Simulation summary

Nb3Re2Sb2 [I4/mmm] / r2SCAN / formation energy per atom: -0.18 eV atom⁻¹
MnSi3Ta4 [I4/mcm], (310) facet / r2SCAN / vacuum work function: 4.19 eV
Hf12Ta2CdGa4C8Bi4 [P2/m] / r²SCAN+rVV10 / formation energy per atom: -0.74 eV atom⁻¹
K2SiO3 (potassium metasilicate) [Cmcm] / r2SCAN / magnetization M: 0.00 μB/atom
CdAs2 (cadmium diarsenide) [I4122] / an optimally tuned hybrid (PBE-based, with a spin-orbit correction) / theoretical E_g^dir − E_g (optimally tuned hybrid): 0.56 eV
defect pyrochlore thallium niobate / PBEsol / formation energy per atom: -2.15 eV atom⁻¹
NaGaSiO4 [R3] / r2SCAN / mass density: 3.34 g/cm^3 / energy above the lowest-energy combination of other phases: 12 meV/atom / atomisation energy per atom: 5.36 eV atom⁻¹
S2Tl [I4/mcm] / r²SCAN+rVV10 / G-modulus: 13 GPa / Young's modulus: 35 GPa